DFT results

TiV2O4 in Cmmm by DFT-r2SCAN -> formation energy -2.72 eV/atom
Ba3Mg4Ir4 in I-43m, #217 by DFT-r2SCAN -> formation energy -0.24 eV/atom
Li5PtO6 in C2/m, #12 by DFT-r2SCAN -> formation energy -1.48 eV/atom
Ba2MgCl6 in P2_1/c, #14 by r2SCAN+rVV10 -> formation energy -2.76 eV/atom